First-principles data

Within r2SCAN+rVV10//rev-vdW-DF2, the reaction Rh(CH2CHCH2)(CO)2* + O* → Rh(CH2CHCH)(CO)2* + OH* on the Rh(211) surface (remark: the same calculation in rev-vdW-DF2 missed its lab check; the slab's lower magnetic state isn't used) is found to have an Ea relative to separately adsorbed reactants of 1.54 eV.